Simulation summary

YPd2In4 (P4/mmm) / r2SCAN meta-GGA / density: 8.33 g/cm³ / energy above competing phases: 63 meV/atom / cohesive energy: 3.72 eV/atom / states at Fermi level: 0.32 per eV per atom
BaCaSi (Pnma) / vdW-DF-cx / density: 3.58 g/cm³ / energy above competing phases: -30 meV/atom